Calculations on Pt<sub>14</sub>VZn [P4/mmm] with r²SCAN yield a DOS within ~0.4 eV of E<sub>F</sub> of 1.048 states/eV per atom.

Calculations on a (11-20)-oriented surface of HfMoN<sub>4</sub>Ti<sub>2</sub> [P-3m1] (film thickness 5.9 Å) with HISS (remark: doubtful: the cells may differ in a second way, such as a distortion that only some of them made, so their differences needn't come from the stated change) yield a vacuum work function of 3.0 eV.

Calculations on Ag substituting for Mg in MgHfAl2 [P4/mmm] (1 in 8) with PBEsol (remark: doubtful) yield a substitution energy of -0.3 eV.

Calculations on an arsenic substitutional on tin (next to 4 Si) in GeSi<sub>2</sub>Sn [P1] (on 1 of 8 sublattice sites) with LDA (remark: doubtful: it includes the strain energy of another functional's geometry) yield a substitution energy of -0.4 eV.

Calculations on Ni<sub>2</sub>Sc<sub>2</sub>Si [C2/c] with PBEsol yield a softest optical mode frequency at q = 0 (negative if unstable) of 121.8 cm⁻¹.

With HSE12, we obtain for a (010)-oriented surface of AlIn<sub>2</sub>Ir<sub>2</sub>NiTi<sub>3</sub> [Amm2] (film thickness 19.0 Å) a calculated electronic band gap of 0.0 eV.

With r²SCAN, we obtain for a neutral vacancy on the germanium sublattice (site 3 of 3) in Ge<sub>2</sub>O<sub>5</sub>Sr [P-1] (supercell of 48 atoms) a net magnetic moment of the simulation cell (spin only) of 2 μ_B and a maximum spin magnetic moment on a single atom of 0.696 μ_B.

With PBEsol, we obtain for Ga<sub>2</sub>RhSr<sub>6</sub> [P-62m] an elastic stiffness c33 of 43.09 GPa, an elastic stiffness c44 of 18.81 GPa, a VRH Poisson's ratio of 0.300, a speed of sound (longitudinal, polycrystalline) of 3.184 km/s, a v<sub>t</sub> (polycrystal) of 1.701 km/s and a Debye temperature from elastic constants of 176.8 K.

With r²SCAN, we obtain for a neutral interstitial oxygen atom in Pd<sub>8</sub>Pt [I4/mmm] (supercell of 27 atoms) a largest displacement of a host atom of 0.216 Å.

With r²SCAN+D3(BJ), we obtain for Mo<sub>2</sub>S<sub>7</sub>SeTa<sub>2</sub> [Cm] a mean nearest-neighbour (NN) distance of tantalum for a coordination number of 6 of 2.457 Å.

Calculations on BeCl<sub>3</sub>Rb [Cmc2<sub>1</sub>] with HSE12s yield a calculated electronic band gap of 6.7 eV.

With r²SCAN+D3(BJ), we obtain for a neutral interstitial hydrogen atom in Br<sub>6</sub>LaNaSr [P3] (27-atom cell, chemical potentials of the pure elements) a formation energy E<sub>f</sub> of 2.3 eV.

Calculations on a neutral gallium antisite on the antimony site in GaIn<sub>2</sub>PSb<sub>2</sub> [I-4m2] (30-atom cell, chemical potentials of the pure elements) with mBEEF (remark: doubtful: it includes the strain energy of another functional's geometry) yield a formation energy E<sub>f</sub> of 1.4 eV.

With BEEF-vdW, we obtain for the (110) surface of FeCo4Ni8 [C2/m] (9.5 Å film) (remark: doubtful: it includes the strain energy of another functional's geometry) a surface formation energy of 2.5 J m⁻².

Calculations on In<sub>3</sub>NiPd [P-3m1] with HSEsol yield a DOS within ~0.2 eV of E<sub>F</sub> of 0.258 states/eV per atom.

With rMS-RPBEl, we obtain for CrKTe<sub>2</sub> [R-3m] a cell volume per atom of 31 A^3/atom.